Calculations on Mg on Hf's site next to interstitial H in HfZrO4 (Pc) (net spin 1 μB at charge 0 and 0 μB at charge -1, in a metastable form at charge 0) with HISS (remark: one charge is never the lowest (negative U); such values missed their lab check) yield a relaxation energy in charge state 0, from the equilibrium geometry of charge state -1 of 1.25 eV, a S (q = 0, from the q = -1 geometry) of 35, an effective phonon energy ħΩ in charge state 0, along the 0/-1 configuration coordinate of 30 meV, a relaxation energy in charge state -1, from the equilibrium geometry of charge state 0 of 1.91 eV, a S (q = -1, from the q = 0 geometry) of 54 and an effective phonon energy ħΩ in charge state -1, along the 0/-1 configuration coordinate of 32 meV.